{"formula": "gas-phase dissociative ionization e⁻ + GaCl2(StBu) → GaCl2⁺ + StBu + 2 e⁻", "xc": "ωB97M-V//ωB97X-D3(BJ)", "remark": "not checked against measurements", "thermochemical threshold energy at 0 K [eV]": 11.45}
{"formula": "α-cristobalite SiO₂(101) slab bearing 4.9 single silanols (≡Si-OH) per square nanometer of surface", "case": "band of the Si-O stretch of OH bonded to Si (mixed with the bend of OH bonded to Si; one mode per cell) at the reacting site after the step O-HfCl3* + H2O → O-HfCl2(OH)* + HCl (earlier: HfCl4 binds at O-H and loses Cl as HCl), computational cell 1.6 nm² in area", "xc": "r2SCAN+rVV10", "remark": "not checked against measurements; the product may have lower forms", "infrared intensity (per cell, field normal to the surface) [km/mol]": 59}
{"formula": "freestanding WSe₂ monolayer with adsorbed O₃", "case": "molecular adsorption, coverage 0.66 nm⁻²", "xc": "r2SCAN+rVV10", "remark": "the gap nearly closes, so it's sensitive to the cell and method", "deformation energy of the surface [eV]": 0.00, "deformation energy of the adsorbate [eV]": 0.02, "interaction energy of the deformed adsorbate and surface [eV]": -0.36, "nonlocal dispersion term of the adsorption energy [eV]": -0.14, "zero-point energy change on adsorption [eV]": 0.02, "highest harmonic wavenumber of the adsorbate [cm-1]": 1133}
{"formula": "gaseous Ni(OH)2", "case": "name: dihydroxonickel", "xc": "B2GP-PLYP-D3(BJ)//ωB97X-D3(BJ)", "remark": "the singlet is spin-contaminated, so the true gap is probably about twice this", "electronic energy of the singlet relative to the triplet [eV]": 0.62}
{"formula": "single Cr atom on free-standing graphene with a one-ring six-atom hole", "case": "adatom at its binding site", "xc": "r2SCAN+rVV10", "remark": "this method missed its lab check", "distance from the sheet's mid-plane [Å]": 0.00}
{"formula": "elementary step H₂* → 2H* on Rh(111) in the presence of 2.5 acac* per nm²", "case": "1.57 nm² cell, acac: acetylacetonate", "xc": "harmonic transition-state theory on r2SCAN+rVV10//rev-vdW-DF2", "remark": "the same calculation in rev-vdW-DF2 missed its lab check on clean surfaces' barriers; the slab's lower magnetic state isn't used", "log10 of the forward rate constant in s⁻¹ (200 °C)": 13.0, "log10 of the forward rate constant in s⁻¹ (300 °C)": 13.1, "log10 of the forward rate constant in s⁻¹ (400 °C)": 13.1, "log10 of the backward rate constant in s⁻¹ (300 °C, per site at unit coverages)": 11.6, "log10 of the reaction probability per collision from the gas (300 °C, if the layer doesn't block it)": 0.0}
{"formula": "an isolated pair of neutral Ne and Y atoms", "case": "lowest electronic state found, spin-unrestricted", "xc": "scalar-relativistic r2SCAN", "expectation value of S² (1.8 Å apart)": 0.83, "expectation value of S² (2 Å apart)": 0.89, "expectation value of S² (2.2 Å apart)": 1.20, "expectation value of S² (2.4 Å apart)": 1.21, "expectation value of S² (2.6 Å apart)": 1.21, "expectation value of S² (2.8 Å apart)": 1.21}
{"formula": "regular In-O bond near the a-Al₂O₃/a-InGaZn₄O₇ interface", "case": "2.0 Å into the amorphous InGaZn4O7 from interface 2, total charge 0, reaction: In-O + H2 → In-H + H-O", "xc": "HISS + transition-state theory with a kT/h prefactor", "remark": "one path at one site in one model; not checked against measurements", "log10 of the zero-point-corrected forward rate per second (at 125 °C)": 5.1, "log10 of the zero-point-corrected forward rate per second (at 400 °C)": 8.5, "log10 of the zero-point-corrected reverse rate per second (at 125 °C)": 4.9, "log10 of the zero-point-corrected reverse rate per second (at 400 °C)": 8.4}
{"formula": "one Sn atom on free-standing monolayer 1T-ZrS2 with one S vacancy in the upper face", "case": "where it lands from below", "xc": "r2SCAN+rVV10", "remark": "the spin state depends on the k-mesh", "Hirshfeld moment of Sn [μB]": 0.04, "net spin moment [μB]": 2}
{"formula": "NO adlayer on Si-terminated NbSi₂(10-12)", "case": "slab area 1.53 × 10⁻¹⁴ cm² per cell", "xc": "optB88-vdW//rev-vdW-DF2", "remark": "not checked against measurements; the surface itself rearranges", "mean adsorption energy per adsorbate (negative if bound) (3.9 per nm²) [eV]": -2.62, "mean adsorption energy per adsorbate (negative if bound) (5.2 per nm²) [eV]": -2.60}
{"formula": "amorphous InGaZnO_x (In/Ga/Zn molar ratio 2/2/1)", "case": "O atom (bonded to 1 In, 2 Ga and 1 Zn at 1.88 to 2.32 Å), defect-free quenched configuration #5", "xc": "LAK on r2SCAN geometries", "remark": "such values missed their lab check; a learned potential made the glass", "quadrupole coupling C_Q of ¹⁷O [MHz]": 2.56}
{"formula": "wurtzite AlN with Zn on 25% of the cation sites and Hf on 25% of the cation sites", "case": "stress-free, one quasi-random Al24Zn12Hf12N48 cell, lowest unconstrained path found for polarization reversal in 48 formula units", "xc": "HSE06 on r2SCAN+rVV10 geometries", "calculated band gap (at the transition state) [eV]": 2.8}
{"formula": "non-crystalline InGaZnO₄ formed by cooling at 270 kelvin per picosecond", "case": "Ga atom (bonded to 5 O; 3.43 Å from the defect) at interstitial H (charge -1; as a hydroxyl; nearest metals Zn at 2.4 Å, Ga at 2.4 Å, Ga at 2.8 Å, Ga at 3.4 Å and Ga at 3.6 Å)", "xc": "LAK on r2SCAN geometries", "remark": "such values missed their lab check; a learned potential made the glass; metals trap two of the electrons, and in HSE06 such forms are almost never as stable as charge +1; includes a lasting rearrangement of the glass", "quadrupole coupling C_Q of ⁷¹Ga [MHz]": 16.2}
{"formula": "Sn_In with added H near the a-HfO₂/a-In₂O₃ interface", "case": "z = 0.3 Å into amorphous In₂O₃, with z = 0 at interface 1", "xc": "hybrid DFT (HSE06)", "remark": "one site in one model; its depth differs with its charge; not checked against measurements", "passivation reaction energy (negative if exothermic) exchanging atoms with H2 molecules (Fermi level at mid-gap of amorphous In2O3) [eV]": -2.11}
{"formula": "amorphous InGaZnO_x (In/Ga/Zn molar ratio 1/2/1)", "case": "Ga atom (bonded to 4 O at 1.83 to 1.85 Å), defect-free quenched configuration #1", "xc": "LAK on r2SCAN geometries", "remark": "such values missed their lab check; a learned potential made the glass", "quadrupole coupling C_Q of ⁷¹Ga [MHz]": 11.0}
{"formula": "interfacial Al in the Cu(111)/Ta-TaN(0001) coincidence interface (Ta-terminated TaN, WC structure type)", "case": "solute coverage 1 atom per 0.66 nm², 4:3 coincidence cell, 30° rotation, TaN strained -0.6% and -0.6%", "xc": "DFT (r2SCAN)", "remark": "not checked against measurements; an idealized interface, with no sites tried inside the TaN; the host has moments that may be an artifact; the conductor would break within itself first", "free-surface segregation energy from a substitutional site in bulk Cu (negative if bound) (solute on the Cu fracture surface) [eV]": -0.17}
{"formula": "NbAs", "sg": "I4₁md, no. 109", "case": "free-standing 1.77 nm thick (001) film, 12 atomic layers thick, inequivalent surfaces, Nb-terminated top covered by an ordered hydrogen overlayer at 8.3 atoms nm⁻², T = 300 K, current ∥ the less conductive in-plane ⟨100⟩ axis", "xc": "PBEsol on rescaled r2SCAN geometries", "remark": "not checked against measurements; functionals differ widely on its moments", "ballistic conductance per width [G₀/nm]": 6.69, "ballistic conductance per cross-sectional area [×10¹⁵ S/m²]": 0.296, "ratio to the bulk's ballistic conductance per area": 5.44, "ratio to the bulk's conductivity (at the same constant relaxation time)": 3.58, "ratio to the clean film's ballistic conductance (along the same crystal direction)": 0.900}
{"formula": "tetragonal (P42/nmc) Hf0.5Zr0.5O2 with Zn on 3.12% of the cation sites and compensating vacancies on 1.56% of the O sites", "case": "stress-free, one quasi-random Zr16Hf15ZnO63 cell", "xc": "DFT (r2SCAN)", "remark": "the same calculation in r2SCAN+rVV10 missed its lab check; functionals disagree widely", "mean static permittivity (at fixed strain)": 71.4, "lowest principal static permittivity (at fixed strain)": 19.2, "middle principal static permittivity (at fixed strain)": 74.6, "highest principal static permittivity (at fixed strain)": 120.4}
{"formula": "Sn-doped SrTiO₃ perovskite (7 Sn replacing Ti per 8 f.u.)", "case": "one SQS supercell, lattice and ions fully relaxed", "xc": "DFT (PBEsol)", "remark": "not checked against measurements", "energy relative to 0.125 perovskite SrTiO3 + 0.875 perovskite SrSnO3 [meV per formula unit]": 21.5}
{"formula": "perovskite BaTiO3 with 2 Ga for Ti and 1 O vacancy in 8 formula units", "case": "lowest arrangement found, stress-free, space group P4mm, pseudocubic axes a ≤ b ≤ c, single domain at 0 K and fixed strain", "xc": "r2SCAN+rVV10 with PBEsol's Born charges and ε∞", "remark": "this method missed its lab check; a very soft mode makes the permittivity uncertain along one axis; functionals disagree over twofold along one direction; the cell is polar, so this may be a frozen ferroelectric's response", "mean static permittivity": 435, "static permittivity along a": 640, "static permittivity along b": 640, "static permittivity along c": 22.3}
{"formula": "dissociation of adsorbed COH to adsorbed OH and C on the Ru(0001) surface with atomic oxygen preadsorbed at a coverage of 9.8 nm⁻²", "case": "slab area 1.02 × 10⁻¹⁴ cm² per cell", "xc": "RPBE//rev-vdW-DF2", "remark": "not checked against measurements", "reaction energy (each species adsorbed separately) [eV]": 1.29}
{"formula": "IrF5 adsorbed on Si-terminated IrSi(011) (axes b < a < c)", "xc": "detailed balance with unit sticking on r2SCAN+rVV10//rev-vdW-DF2", "remark": "the same calculation in rev-vdW-DF2 missed its lab check on binding energies; some starts fell apart, so it may be short-lived", "log10 of the desorption rate constant in s⁻¹ (200 °C)": -48.5, "log10 of the desorption rate constant in s⁻¹ (300 °C)": -36.8, "log10 of the desorption rate constant in s⁻¹ (400 °C)": -28.6}
{"formula": "adlayer of atomic Mo on Mo/Si-terminated tetragonal MoSi2(110)", "case": "slab area 1.25 × 10⁻¹⁴ cm² per cell", "xc": "RPBE//rev-vdW-DF2", "remark": "not checked against measurements; at best metastable in rev-vdW-DF2", "mean formation energy per adsorbate (17.6 per nm², against Mo(s)) [eV]": 0.74}
{"formula": "hydroxylated rutile SnO2(110), with 4.7 terminal OH and 4.7 bridging OH per nm², after replacing 9.3 OH per nm² by Cl", "case": "reaction OH(surface) + HCl(g) → Cl(surface) + H2O(g), periodic surface cell, 1.29 nm² in area", "xc": "RPBE//r2SCAN+rVV10", "remark": "not checked against measurements; sensitive to the slab's thickness", "mean reaction energy (from zero up to this coverage) [eV]": 0.12, "mean reaction energy (from 7.0 per nm² up to this coverage) [eV]": 0.59}
{"formula": "gas-phase EI fragmentation pathway AlF₂I + e⁻ → AlF₂ + I⁺ + 2e⁻", "xc": "r2SCAN-D4//ωB97X-D3(BJ)", "remark": "not checked against measurements", "thermochemical threshold energy at 0 K [eV]": 13.79}
{"formula": "GaAs", "case": "silicon substitutional on gallium, +1 charge state, 1 × 10²⁰ defects per cm³, excluding phonon scattering by free carriers", "xc": "HSE06 (partly with r2SCAN force constants) + T-matrix and Boltzmann transport", "remark": "the same calculation in r2SCAN missed its lab check on dopants that give free carriers", "mean phonon-defect scattering rate from the mass change alone (0.5 THz) [ns⁻¹]": 0.0037, "mean phonon-defect scattering rate from the mass change alone (1 THz) [ns⁻¹]": 0.066, "mean phonon-defect scattering rate from the mass change alone (1.5 THz) [ns⁻¹]": 0.42, "mean phonon-defect scattering rate from the mass change alone (2 THz) [ns⁻¹]": 2.6, "mean phonon-defect scattering rate from the mass change alone (3 THz) [ns⁻¹]": 21, "mean phonon-defect scattering rate from the mass change alone (4 THz) [ns⁻¹]": 4.3}
{"formula": "freestanding corundum-type Al₂O₃ (α phase, R-3c) nanosheet with (11-20) faces and a thickness of 8 cation layers", "case": "bare slab, Miller indices for a 4.8 × 4.8 × 13.0 Å cell", "xc": "r2SCAN on r2SCAN+rVV10 geometries", "remark": "not checked against measurements", "surface energy (mean of both faces) [J/m²]": 2.3, "energy relative to the bulk α (corundum, R-3c) phase [meV per cation]": 317.4, "magnitude of the difference between its faces' vacuum levels [eV]": 0.00}
{"formula": "ZrAuGa", "sg": "P-6m2", "xc": "r2SCAN + Boltzmann transport with electron-phonon scattering", "remark": "this method missed its lab check", "phonon-limited resistivity at 295 K (along a) [μΩ cm]": 45.2, "phonon-limited resistivity at 295 K (along c) [μΩ cm]": 91.2, "phonon-limited resistivity at 295 K (from the conductivity's mean over directions) [μΩ cm]": 54.4, "electron mean free path at 295 K, as ρλ over the phonon-limited resistivity [nm]": 7.52}
{"formula": "extra aluminum atom in a low-density model of amorphous SiO₂", "case": "net charge 0, mean of per-cell minimum-energy sites", "xc": "r2SCAN+rVV10 on r2SCAN geometries", "remark": "not checked against measurements; the glass is a bond-switching model", "solution energy (against bulk Al) [eV]": 1.82, "solution energy (against a free Al atom) [eV]": -1.92}
{"formula": "amorphous Ga-Zn oxide (Ga:Zn = 2:1)", "case": "Zn atom (bonded to 4 O; 2.94 Å from the defect) at interstitial H (charge -1; as a hydroxyl; nearest metals Ga at 2.4 Å, Zn at 2.4 Å, Ga at 2.7 Å, Ga at 2.9 Å and Ga at 2.9 Å)", "xc": "HSE06 on r2SCAN geometries", "remark": "such values missed their lab check; a learned potential made the glass; metals trap two of the electrons, and in HSE06 such forms are almost never as stable as charge +1; includes a lasting rearrangement of the glass", "quadrupole coupling C_Q of ⁶⁷Zn [MHz]": 34.0}
{"formula": "aqueous SiCl(OH)₂-Cl + H2O reaction (Si–Cl cleavage assisted by HF)", "case": "associative attack at 1 molar etchant, with 3 more water molecules included explicitly", "xc": "ωB97M-V/C-PCM//B3LYP-D4", "remark": "this method missed its lab check", "Gibbs energy barrier at 25 °C (largest rise from the reactants or any minimum reached first) [kJ/mol]": 47.7, "log10 of the Eyring rate per bond in s⁻¹ (25 °C, 1 mol/L of etchant)": 4.4}
{"formula": "H-terminated Si(001)-(2×1) stepped surface whose SB step edges are not rebonded", "case": "reaction SiCl4(g) + H* → SiCl3* + HCl(g) (exchange with a surface group; the two bonds swap partners) at a surface Si atom at a step's edge, slab model with a 4.73 nm² lateral cell", "xc": "rev-vdW-DF2//r2SCAN+rVV10", "remark": "not checked against measurements", "adsorption energy before reaction (negative if bound) [eV]": -0.32, "reaction energy (from the separated reactants to the separated products) [eV]": 0.77, "reaction energy (from the separated reactants to the adsorbed products, before desorption) [eV]": 0.58, "desorption energy of the gaseous product [eV]": 0.19}